Calculated properties

* hydroxylated monoclinic HfO2(-111) surface (2.3 terminal OH/nm², 2.3 bridging OH/nm²), surface Hf atom (bonded to 6 O, and to O of the adsorbate; 1.6 Å below the adsorbate-free surface's top heavy atom; one of 2 alike) beside intact adsorbed Si(nPr)(OMe)3, θ = 0.76 nm⁻²: r²SCAN+rVV10 shortest bond length Hf-O 2.01 Å, longest bond length Hf-O 2.30 Å, bond length Hf-O (to the adsorbate) 2.14 Å